DFT results

When Sr2LaGaO5 (Fmmm) is calculated with r2SCAN, the magnitude of the Ga quadrupole coupling constant is 18.7 MHz and the highest-frequency Ga NQR line is 9.38 MHz.
We ran r2SCAN on RbBa3TaO6 (R-3c) and found that its magnitude of the Ba quadrupole coupling constant is 111 MHz, its highest-frequency Ba NQR line is 55.8 MHz, its main component V_zz of the EFG tensor at Ta is 4.94 ×10²¹ V/m², its EFG asymmetry parameter η at the Ta site is 0.00, its magnitude of the Ta quadrupole coupling constant is 379 MHz and its highest-frequency Ta NQR line is 81.1 MHz.